Calculated properties

At the RPBE on rescaled rev-vdW-DF2 geometries level, the atomic C adsorbate on the CoAl (110) facet terminated by both Al and Co (1.5 C atoms/nm², most stable site) (remark: the same calculation in rev-vdW-DF2 missed its lab check on pure metals) shows an E_ads = E(slab + C) − E(slab) − [E(CH4, gas) − 2 E(H2, gas)] of 1.93 eV.
At the PBEsol at r2SCAN's lattice level, the hydrogen-magnesium pair (H_{i}–Mg_{Si}) in β-trisilicon tetranitride (charge 0, Cs symmetry) shows a H–N bond length at the defect of 1.043 Å.
According to HSE06 ΔSCF on r2SCAN+rVV10 geometries, a Si atom (in Cl5Si2; bonded to 3 Cl and Si) of the adsorbed product of the step O-H* + Si2Cl6 → O-Si(SiCl3)Cl2* + HCl (SiCl3 = trichlorosilyl) on hydroxylated monoclinic HfO2(-111), with 2.3 terminal OH and 2.3 bridging OH per nm² (coverage 0.76 per nm²) (remark: not checked against measurements; the product may have lower forms) has a Si 2p3/2 binding energy shift relative to Si bonded to 3 Cl and Si in gas-phase Si2Cl6 of -2.40 eV.
According to r2SCAN ΔSCF on r2SCAN+rVV10 geometries, an F atom (in F4Mo; bonded to Mo) of reacted MoF6 (split into F4Mo (on Mo) and 2 × F (on Mo)) on bare Mo(110) (coverage 0.89 per nm²) (remark: its lab check passed, but had no case like this; other products may be lower) has a F 1s core-level binding energy relative to E_F (calibrated against one experimental peak) of 683.84 eV.
According to r2SCAN, a Ga atom (with a share of the trapped electrons; neighbours O at 1.83, 1.89 and 1.91 Å; nearest metal In at 2.66 Å; 1.68 Å from the defect) at an O vacancy (charge 0; the missing O was bonded to 1 In, 1 Ga and 1 Zn; nearest metals In at 1.6 Å, Ga at 1.7 Å, Zn at 2.2 Å, Zn at 3.0 Å and Ga at 3.6 Å) in amorphous InGaZnO4 (remark: not checked against measurements; a learned potential made the glass; with the core hole its sign may differ) has an initial-state ΔBE(Ga 1s) vs. the Ga mean in the defect-free film of 0.53 eV and an initial-state contribution to the Ga 1s binding energy shift, referenced to the same atom with no defect present of 0.44 eV.
At the RPBE on r2SCAN geometries level, W migration by the vacancy mechanism in Ta (Im-3m) (on Ta's site, paired with a vacancy of Ta) (remark: the same calculation in r2SCAN missed its lab check on differences between solutes) shows an E_a for diffusion, equilibrium c_v of 4.24 eV and an activation energy of diffusion at a fixed vacancy concentration of 1.29 eV.
At the HSE06 level, an oxygen divacancy (V_{O}–V_{O}) in zircon-type ZrSiO4 (in its lowest form at each charge) (remark: not checked against measurements) shows a relaxation volume at charge +1, Fermi level at the top of the valence band of -2.7 Å^3 and a defect relaxation volume in charge state +1 at E_F = E_CBM of 1.7 Å^3.
At the PBEsol level, copper diffusing interstitially in alpha-aluminium oxide (R-3c) (path: the lowest for long-range travel, charge +2) (remark: not checked against measurements) shows a migration barrier E_m of 1.98 eV and an activation volume for migration (positive when the barrier increases with pressure) of 4.4 Å^3.
According to binary-encounter-Bethe (BEB) theory on Hartree-Fock orbitals with an ωB97M-V threshold, gaseous TiEtCl (name: chloro(ethyl)titanium) (remark: not checked against measurements; its ionization threshold is unsure; Hartree-Fock's electronic state may differ from DFT's) has an electron-impact total ionization cross section (TICS) at 50 eV of 12.1 Å², an electron-impact total ionization cross section (TICS) at 70 eV of 12.7 Å², an electron-impact total ionization cross section (TICS) at 100 eV of 12.3 Å², an electron-impact total ionization cross section (TICS) at 200 eV of 9.73 Å², an electron-impact total ionization cross section (TICS) at 500 eV of 5.71 Å² and an electron-impact total ionization cross section (TICS) at 1000 eV of 3.46 Å².
At the r2SCAN-D4//ωB97X-D3(BJ) level, the gas-phase dissociation MoCl4(OtBu) → MoCl4 + OtBu (remark: not checked against measurements) shows a 0 K bond dissociation energy of 2.51 eV.
According to LAK on r2SCAN geometries, an O atom (bonded to 4 In; 2.84 Å from the defect) at interstitial H (charge -1; as H on metal; nearest metals Ga at 1.7 Å, In at 1.8 Å, Zn at 2.7 Å, In at 3.2 Å and In at 3.3 Å) in amorphous In-Ga-Zn-O (In:Ga:Zn = 3:1:1) (remark: such values missed their lab check; a learned potential made the glass; usually not the lowest form at this charge) has an oxygen-17 quadrupolar coupling C_Q of 1.75 MHz.
According to PBEsol on r2SCAN geometries, vacancy-mediated migration of ruthenium in WSi2 (tungsten silicide) (I4/mmm) (on W's site, paired with a vacancy of W, rich limits set by the pure elements or spontaneous vacancies, ignoring other compounds) (remark: the same calculation in r2SCAN missed its lab check; may not be converged with the cell's size; an upper bound; diffusion in real samples may be far faster) has an activation energy for diffusion including vacancy formation in the tungsten-rich limit of 9.71 eV and an activation energy for diffusion including vacancy formation in the silicon-rich limit of 8.37 eV.